DFT results

r2SCAN+rVV10 gives the etch step *ZrF2 + *O + HF(g) + H2O(g) → *ZrF2-F + *O-H + H2O(g) (HF splitting its H-F bond over ZrF2 and O, with H2O as the proton's relay) on fluorinated monoclinic ZrO2(001), with 7.5 bridging F per nm² (1.07 nm² cell) a length of the new Zr-F bond in the product of 1.93 Å and a length of the new O-H bond in the product of 0.97 Å.